First-principles data

Sr2(CN2)Cl2 (C2/m) (temperature: 300, mass of: Cl, mass: 88.0) was studied in Boltzmann equation in r2SCAN, with Cl's mass set to 88, where its coherence fraction κC/(κP + κC) at 300 K from r2SCAN BTE calculations with one element's mass modified equals 3.92 %, its four-phonon scattering fraction for heat-carrying modes at 300 K from the Boltzmann transport equation with r2SCAN and an altered atomic mass for one element equals 12.9 %, its κ-weighted median phonon MFP at 300 K with mass substitution on one element (Boltzmann transport, r2SCAN meta-GGA) equals 21.5 nm, its lattice thermal conductivity along the a axis at 300 K from the Boltzmann transport equation in r2SCAN with the atomic mass of one element changed equals 3.59 W/mK, its b-axis lattice thermal conductivity at 300 K (BTE, r2SCAN) with the atomic mass of one element changed equals 3.25 W/mK and its c-axis lattice thermal conductivity at 300 K from the Boltzmann transport equation in r2SCAN with the atomic mass of one element altered equals 2.83 W/mK.